At the r2SCAN+rVV10 level, wurtzite GaN with Mg on 16.7% of the cation sites and Hf on 16.7% of the cation sites ((0001) film at 0% biaxial strain, one quasi-random Ga32Mg8Hf8N48 cell) shows an effective coordination number of Ga of 3.9, a mean bond length around Ga of 1.955 Å, an effective coordination number of Mg of 4.0, a mean bond length around Mg of 2.063 Å, an effective coordination number of Hf of 4.0 and a mean bond length around Hf of 2.042 Å.